| compound | symmetry | case | functional | remark | result |
|---|---|---|---|---|---|
| 2H-MoS2 | P63/mmc | Sb on S's site, with the pure elements as reservoirs | r2SCAN+rVV10 with HSE06 band edges | not converged with the cell's size; not checked against measurements | formation energy with the Fermi level at midgap 2.06 eV; favoured charge state with the Fermi energy at the middle of the band gap -1 e |
| β-Si3N4 | P63/m | C on Si's site next to a vacancy of N, charge 0, spin 1/2, on the N site with 3 Si at a mean 1.73 Å, about Cs symmetry, nucleus: N with 1 C at 1.45 Å and 2 Si at 1.76 Å, 1.45 Å from the atom with the most spin | hybrid DFT (HSE06) | - | ¹⁴N Fermi contact hyperfine constant 20.4 MHz; ¹⁴N dipolar HFCC A_dip (A∥ = A_iso + 2A_dip) 4.35 MHz; atomic spin population (Voronoi partitioning) 0.088 electrons; Ns↑ − Ns↓ in the atom's PAW sphere 0.007 electrons; spin-up minus spin-down p occupation in the atom's PAW sphere 0.040 electrons |
| the reaction Mo(NH3)Cl* → Mo(NH2)Cl* + H* on Mo/N-terminated β-Mo2N(001) | - | - | harmonic transition-state theory on optB88-vdW//rev-vdW-DF2 | the same calculation in rev-vdW-DF2 missed its lab check on barriers; the program warned about an electronic state | log₁₀(k_−1/s⁻¹), reverse step, per site with θ = 1 for each reacting adsorbate, T = 300 °C -2.0 |
| bare Ru(0001) surface | - | reaction [C3H8N]* + Hf(NMe2)4 → NMe2* + [C3H8N]Hf(NMe2)3* (Hf(NMe2)4 = tetrakis(dimethylamido)hafnium) at a full inhibitor layer of trimethylamine (bound by NMe3 → C3H8N* + ½ H2; 3.2 per nm²), supercell area 1.57 nm², p_gas = 10 Pa | transition-state theory on r2SCAN+rVV10 | not checked against measurements; from a constrained structure, not a true saddle; the product can fall back, so it assumes a further step that takes 1 s; the true top may be higher; with estimated vibrations | log10 of the net turnover frequency in s⁻¹ at 150 °C, neglecting competing reactions -25.8; log10 of the net turnover frequency in s⁻¹ at 250 °C, neglecting competing reactions -24.7; log10 of the net turnover frequency in s⁻¹ at 350 °C, neglecting competing reactions -24.0 |
| NH₂/H-terminated AlN(101̄0) (one NH₂ on each surface Al, one H on each surface N) | - | band of the C-H stretch of CH3 bonded to N (the 3rd highest in wavenumber of 3 such; one mode per cell) at the reacting site after the step N-H* + Hf(NMe2)4 → N-Hf(NMe2)3* + HNMe2, cell covering 0.9 square nanometres | r2SCAN+rVV10 | noisy force constants; the product may have lower forms | wave number (harmonic) 2878 cm⁻¹; fundamental frequency in the Morse oscillator model 2747 cm⁻¹; harmonic frequency with H replaced by D 2078 cm⁻¹ |
| gaseous CuC9H20N3 in the saturated vapor over solid Cu2(iPr-guan)2 | - | molecular crystal, space group C2221, 2 formula units per primitive cell | r2SCAN-D4//rev-vdW-DF2 | the same calculation in rev-vdW-DF2 missed its lab check on differences between like compounds; melting and decomposition are ignored; this method overstates metal-organics' vapor pressures, on average over tenfold | amount fraction at the temperature at which the equilibrium vapour pressure is 1 Torr 1.5e-24 |
| CHCCHCHCCHO adsorbed on W(110) | - | - | rev-vdW-DF2 | this method missed its lab check | formation energy (gas-phase references: CH₄, H₂O, H₂) 3.23 eV |
| Ge-doped polar orthorhombic Hf₀.₅Zr₀.₅O₂ (Pca2₁) with Ge on 6.25% of cation sites | - | (001) thin film, in-plane biaxial strain 0%, one Hf₁₅Zr₁₅Ge₂O₆₄ quasirandom supercell, homogeneous ferroelectric switching along the Pbcm path in which O²⁻ penetrates the cation planes | r2SCAN+rVV10 | not checked against measurements | activation barrier for ferroelectric switching 164.8 meV per formula unit; energy difference between the reversed and initial states at fixed dopant positions 0.8 meV per formula unit; Ps along c (ΔP/2) 77.1 μC/cm2 |
| dissociation of adsorbed CH₃Cl into CH₃* and Cl* on Si-terminated Mo₃Si(110) | - | - | RPBE//rev-vdW-DF2 | not checked against measurements | surface reaction energy ΔE, each adsorbate in its own cell -1.22 eV |
| one Fe atom on free-standing monolayer 1H-MoS2 with two S vacancies, one in each face and as close as they can be | - | where it lands, in a periodic sheet of 79 atoms | HSE06+rVV10 on r2SCAN+rVV10 geometries | - | energy of the highest occupied state referenced to the atom-side vacuum level -5.53 eV; bottom empty electronic level, measured from the vacuum level on the side where the atom sits -4.44 eV |
| scission of a ring bond in cyclo[CCCHCHCH]*, yielding CCHCHCHC*, on Mo(110) | - | - | RPBE//rev-vdW-DF2 | not checked against measurements | surface reaction energy ΔE, each adsorbate in its own cell -0.44 eV |
| gas-phase dissociative ionization e⁻ + InH(NMe2) → In(NMe2)⁺ + H + 2 e⁻ | - | - | B2GP-PLYP-D3(BJ)//ωB97X-D3(BJ) | not checked against measurements | thermochemical threshold at 0 K 7.80 eV |
| P63mc phase of GaN incorporating 1.2×10²¹ Se atoms per cm³ in place of 2.78% of its N atoms | - | without spin-orbit coupling, periodic arrangement of neutral dopant atoms, undoped bulk r2SCAN cell dimensions | LAK on r2SCAN geometries | not checked against measurements | penetration of the Fermi level into the conduction band 1.272 eV |
| stack of fcc copper (111) topped by Pt₂Al₃ (112̄0) in its P3̄m1 phase | - | stacking from bottom to top, 20:3 coincidence cell, strain ≤ 1.1%, close-packed rows rotated by 14° from one crystal to the next | RPBE | the same calculation in r2SCAN missed its lab check; an idealized interface | Wad (Pt₂Al₃ on Cu) 1.78 J m-2 |
| gaseous RhMe(CO)4 | - | name: tetracarbonyl(methyl)rhodium | ωB97M-V//ωB97X-D3(BJ) | not checked against measurements; the ion is at best metastable | AEA 0.47 eV; vertical photodetachment energy of the anion 1.46 eV |
| amorphous In-Ga mixed oxide with a molar In-to-Ga ratio of 1:2 | - | O atom (bonded to 3 Ga; 3.68 Å from the defect) at interstitial H (charge +1; as a hydroxyl; nearest metals Ga at 2.4 Å, Ga at 2.5 Å, In at 2.6 Å, In at 2.9 Å and In at 3.1 Å) | LAK on r2SCAN geometries | such values missed their lab check; a learned potential made the glass | C_Q (e²qQ/h) of ¹⁷O 5.12 MHz |